Calculated properties

Task: estimate the LAK on r²SCAN geometries result for an O atom (bonded to 1 Ga and 2 Zn at 1.85 to 1.97 Å) in amorphous InGaZnO4 of low density (5.53 g/cm³) (defect-free, quenched sample 3) (remark: such values missed their lab check; a learned potential made the glass).
Answer: ¹⁷O quadrupole coupling constant (C_Q) 4.57 MHz